Within SevenNet-l3i5 (machine-learned potential), TiPdAu (I4mm) is found to have a Hill-averaged shear modulus GH of 35.39 GPa, a Hill-averaged Young's modulus of 98.56 GPa, a second-order elastic constant C11 of 175.8 GPa, a second-order elastic constant C12 of 154.8 GPa, a second-order elastic constant C13 of 124.4 GPa and a second-order elastic constant C33 of 217.8 GPa. Within PET-OMat-S (machine-learned potential), HfZr2Ni4Ge4 (Immm) is found to have a Hill-averaged shear modulus GH of 77.75 GPa, a Hill-averaged Young's modulus of 198.9 GPa, a Poisson's ratio (Voigt–Reuss–Hill average) of 0.279, a polycrystalline longitudinal sound velocity of 5.363 km/s, a polycrystalline transverse sound velocity of 2.969 km/s and a θD from the mean sound velocity of 397.8 K. Within MACE-MPA-0 (machine-learned potential), MgHfNbC (P2/m) is found to have a Hill-averaged shear modulus GH of 50.93 GPa, a Hill-averaged Young's modulus of 131.7 GPa, a Poisson's ratio (Voigt–Reuss–Hill average) of 0.293, a polycrystalline longitudinal sound velocity of 4.840 km/s, a polycrystalline transverse sound velocity of 2.619 km/s and a θD from the mean sound velocity of 337.1 K. Ag7Cu (C2/m) was studied in PET-OMAD-S (machine-learned potential), where its Hill-averaged shear modulus GH equals 37.30 GPa, its Hill-averaged Young's modulus equals 101.3 GPa, its energy relative to the P4/mmm phase equals 9.53 meV atom⁻¹, its Poisson's ratio (Voigt–Reuss–Hill average) equals 0.358, its polycrystalline longitudinal sound velocity equals 3.980 km/s and its polycrystalline transverse sound velocity equals 1.874 km/s. CuCd2InSe4 (I-42m) was studied in PET-OMAD-S+D3(BJ) (machine-learned potential), where its Hill-averaged shear modulus GH equals 16.59 GPa, its Hill-averaged Young's modulus equals 45.65 GPa, its second-order elastic constant C11 equals 72.36 GPa, its second-order elastic constant C12 equals 54.10 GPa, its second-order elastic constant C13 equals 55.77 GPa and its second-order elastic constant C33 equals 75.46 GPa. Within PET-OMat-S (machine-learned potential), Pt2NiGe3 (R3m) is found to have a Hill-averaged shear modulus GH of 7.59 GPa, a Hill-averaged Young's modulus of 22.30 GPa, a second-order elastic constant C11 of 135.0 GPa, a second-order elastic constant C12 of 112.5 GPa, a second-order elastic constant C13 of 115.2 GPa and a second-order elastic constant C33 of 137.2 GPa. USi3 (Pm-3m) was studied in CHGNet 0.3.0 (machine-learned potential), where its Hill-averaged shear modulus GH equals 46.55 GPa, its Hill-averaged Young's modulus equals 127.6 GPa, its second-order elastic constant C11 equals 215.7 GPa, its second-order elastic constant C12 equals 138.3 GPa, its second-order elastic constant C44 equals 52.64 GPa and its Poisson's ratio (Voigt–Reuss–Hill average) equals 0.370. Within MACE-MPA-0 (machine-learned potential), CoPd2Cu3Sn6 (P3m1) is found to have a Hill-averaged shear modulus GH of 27.87 GPa, a Hill-averaged Young's modulus of 75.36 GPa, a second-order elastic constant C11 of 111.9 GPa, a second-order elastic constant C12 of 79.38 GPa, a second-order elastic constant C13 of 60.62 GPa and a second-order elastic constant C33 of 139.7 GPa.